DFT results

formula & symmetry & theory & lowest plasmon energy for the electric field along the most conductive direction or averaged over directions [eV] \\
\hline
MgAgAl & Pnma & r2SCAN, for the best-conducting or the mean polarisation & 10.77 \\